First-principles data

rhombohedral yttrium scandium aluminum nitride YSc2AlN4 (space group R-3m, No. 166), at 9 GPa | DFT (PBEsol) | cell volume per atom: 10.8 A^3/atom